{"formula": "ordered Cd₀.₅Hg₀.₅S₀.₅Te₀.₅", "sg": "P3m1", "case": "biaxial ε∥ = +1.6%, (0001) plane", "xc": "PET-OMat-S+D3(BJ) (machine-learned potential)", "remark": "without LO-TO splitting", "highest optical phonon frequency at Γ [cm⁻¹]": 252}
{"formula": "PbGeSi₂O₈", "sg": "Pm", "xc": "DFT-PBE", "electron effective mass m* [m_e]": 0.31}
{"formula": "titanium niobium vanadium nitride (Ti₂NbVN₄)", "sg": "C2/m", "case": "biaxial ε∥ = +1.6%, (100) plane", "xc": "DFT (r2SCAN)", "length of lattice vector a [Å]": 9.904, "b-axis lattice constant [Å]": 3.054, "cell parameter along the c axis [Å]": 5.291, "ρ [g/cm^3]": 6.235, "mean distance to the closest neighbouring atom [Å]": 2.078, "d_min(Nb–first shell) [Å]": 2.152}
{"formula": "ordered Na₁.₅Li₀.₅ZnS₂", "sg": "Imm2", "case": "pressurized to 20 GPa", "xc": "DFT-PBEsol", "longest Na–X distance (X = first-shell neighbor) [Å]": 3.329, "volume change [%]": -25.49}
{"formula": "SnWS₂Se₂", "sg": "P3m1", "xc": "r2SCAN+D3(BJ)", "ρ [g/cm^3]": 6.780, "mean distance to the closest neighbouring atom [Å]": 2.559, "length of lattice vector a [Å]": 3.429, "cell parameter along the c axis [Å]": 25.23, "average distance from the W site to its 6 nearest neighbors [Å]": 2.494}
{"formula": "strontium vanadium rhenium oxide (Sr₃V₂ReO₉)", "sg": "C2", "xc": "PBE+U", "maximum site-projected spin moment [Bohr magnetons]": 1.700}
{"formula": "In2Hf2O7", "sg": "C2/m", "case": "+1.5% shear strain between [010] and [100]", "xc": "DFT-PBE", "mean distance to the closest neighbouring atom [Å]": 2.000}
{"formula": "hafnium niobium nitride (HfNb₃N₄)", "sg": "P6̄m2", "xc": "DFT-PBE", "theoretical energy gap [eV]": 0.00}
{"formula": "Fe-Co-Ni compound Fe₃Co₂Ni", "sg": "Cmmm", "case": "biaxial ε∥ = +2%, (001) plane", "xc": "DFT-PBE", "mean density of states in a window of roughly ±0.2 eV centred on EF [states/eV per atom]": 1.115, "spin polarization ratio near the Fermi energy [%]": -73.35, "maximum site-projected spin moment [Bohr magnetons]": 2.759, "E(ε) − E(0) [meV per atom]": 1.518, "half-trace of the in-plane stress tensor (compression negative) [GPa]": 0.755}
{"formula": "barium lead sulfide (BaPbS₂)", "sg": "R3̄m", "xc": "SevenNet-0 (machine-learned potential)", "C44 [GPa]": 28.87, "Hill-averaged Poisson ratio": 0.302, "aggregate compressional wave velocity VP [km/s]": 3.682, "S-wave velocity of the polycrystalline material [km/s]": 1.960, "Debye temperature (elastic) [K]": 209.1}
{"formula": "zirconium niobium fluoride (ZrNbF₆)", "sg": "Fm3̄m", "case": "biaxial ε∥ = +3%, (001) plane", "xc": "DFT-PBEsol", "ρ [g/cm^3]": 3.351, "mean distance to the closest neighbouring atom [Å]": 2.079, "d_min(Zr–first shell) [Å]": 2.048, "longest Zr–X distance (X = first-shell neighbor) [Å]": 2.109, "strain component in the direction normal to (001) [%]": -0.433}
{"formula": "lead strontium titanium oxide (PbSrTi₂O₆)", "sg": "Amm2", "xc": "DFT (r2SCAN)", "electron effective mass m* [m_e]": 0.80}
{"formula": "strontium palladium cadmium oxide (Sr₂PdCdO₄)", "sg": "P4/mmm", "xc": "DFT (LDA)", "V/N [Å³/atom]": 16.9}
{"formula": "ordered Sn₀.₅Ge₀.₅P", "sg": "R3m", "xc": "r2SCAN+rVV10", "theoretical energy gap [eV]": 0.45}
{"formula": "lanthanum bismuth aluminum oxide (LaBiAl₂O₆)", "sg": "R32", "xc": "PBE0@PBE", "theoretical direct band gap [eV]": 4.633}
{"formula": "VPtSSe₃", "sg": "P3m1", "xc": "PBEsol+D3(BJ)-ATM", "mean density of states in a window of roughly ±0.2 eV centred on EF [states/eV per atom]": 0.429, "spin polarization ratio near the Fermi energy [%]": 76.28, "maximum site-projected spin moment [Bohr magnetons]": 1.199}